silicon at the (001) twist boundary (Σ5) of fcc copper (1.56 solute atoms per nm²) was studied in RPBE (remark: the same calculation in r2SCAN missed its lab check), where its energy change on moving the solute from its most stable bulk Cu site to the most stable segregation site (negative if bound) equals -0.14 eV.